Simulation summary

Formula  Symmetry  Functional  Remark  Enthalpy of formation [eV atom⁻¹]  experiment
Cu4PbS6Sn  Cm  DFT-r2SCAN  -  -0.40  -
Al2Ga2N3P  Cm  MACE-MPA-0 (machine-learned potential)  -  -0.64  -
AgZn2BO4  I-42m  DFT-r2SCAN  -  -1.66  -
C4HfMo2Si  P3m1  TM  -  0.10  -
AlAsIn4N4  Imm2  DFT-PBEsol  -  -0.08  -
CdHg2ZnS4  Cm  DFT-r2SCAN  -  -0.55  -
CGe5  Imm2  DFT-HSE06  -  0.33  -
N2IBrCl2  P-1  r2SCAN+D4  -  -0.21  -
MoSSe3Ta  P3m1  rev-vdW-DF2  -  -0.80  -
Ba4Cl5Sb  Immm  r2SCAN+D3(BJ)-ATM  -  -2.54  -
niobium monosulfide  P-6m2  r2SCAN-L  -  -1.02  -
Al4In2N3P3  P3m1  MACE-MPA-0 (machine-learned potential)  -  -0.46  -
Hf2N3Ru  Immm  DFT-HSE06  -  -1.13  -
Ge2STe3  Cm  SCAN+rVV10  -  -0.04  -
Bi4SeS3Te2  Pm  SevenNet-l3i5+D3(BJ) (machine-learned potential)  -  -0.33  -
RhTi3  Cmcm  DFT-HSE06  -  -0.53  -
Zr2TiHfN4  P3m1  DFT (LDA)  -  -2.10  -
K2Sn2TeSe5  P1  DFT-PBEsol  doubtful: it relaxed to a cell whose proportions differ from the given one's by over 8%  -0.60  -
As4Ba3Cu2Mg2  P-3m1  PET-OMat-S+D3(BJ) (machine-learned potential)  -  -0.80  -
F2Mn2OSr2Te2  I4/mmm  vdW-DF2  -  -2.20  -
MoRhRu5W  Amm2  SevenNet-0 (machine-learned potential)  -  -0.18  -
fluorite-type strontium fluoride  -  DFT-HSE06  -  -4.09  formation enthalpy -1216.3 kJ/mol, or -4.202 eV/atom (298 K)
Ba2InO3Br  P4/nmm  GAM  doubtful: it includes the strain energy of another functional's geometry  -1.99  -
cadmium germanium nitride  I-42d  DFT-PBEsol  -  -0.07  -
K3In2Br5  I4/mmm  DFT (LDA)  doubtful: it includes the strain energy of another functional's geometry  -1.49  -
PbSeTeZn  Cc  DFT-HSE06  -  -0.53  -
zircon-type bismuth vanadate  -  SCAN  doubtful: it includes the strain energy of another functional's geometry  -2.10  -
Hf5O4Zr3  Cm  DFT-r2SCAN  -  -1.91  -
Ge2Rh  Fm-3m  DFT-HSE06  -  -0.41  -
BrClO2Y2  P4mm  DFT (LDA)  doubtful: it includes the strain energy of another functional's geometry  -3.39  -
La2Zn3Al  Cm  r2SCAN+SOC  -  -0.44  -
PbZn3S4  P-43m  DFT-r2SCAN  -  -0.74  -